Task: estimate the ωB97M-V//r2SCAN+rVV10 result for the reaction Al(CF3COO)* + 2 F* → Al vacancy + AlF2(CF3COO)(g) at a top Al atom (originally bonded to 3 O and 3 F) on fluorinated α-phase Al₂O₃(0001) with 15.3 F per square nanometre (1.37 nm² supercell) (remark: not checked against measurements).
Answer: E_des of the etch product 3.72 eV

Q: What does B3LYP-D4/C-PCM give for the third transition state in the aqueous cleavage of the Si-N bond of Si(NH2)3-NH2 (a cluster model of silicon nitride) by water (helped by H2PO4⁻) (3 further explicit waters, etchant at 1 mol/L, associative path; at this point: Si-O forms)?
A: The distance between the central Si and the leaving N is 1.972 Å, the imaginary-mode frequency ν_i (magnitude) is 116 cm^-1, the length of the partially formed Si-O bond is 2.261 Å and the angle of the bond being formed to the leaving-group bond is 84 °.